Simulation summary

formula	space group	case	method	remark	⁶⁹Ga isotropic hyperfine coupling [MHz]	anisotropic part (A∥ − a$_{iso}$)/2 of the ⁶⁹Ga hyperfine interaction [MHz]
alpha-aluminum(III) oxide	No. 167	(Mg$_{Al}$–Ga$_{Al}$) defect complex, charge 0, spin 1/2, about C1 symmetry, nucleus: Ga with 5 O at 1.84 to 2.08 Å, part of the defect, 2.33 Å from the atom with the most spin	DD-PBE0 on HSE06 geometries	the isotropic part lacks core polarization	-68.1	2.14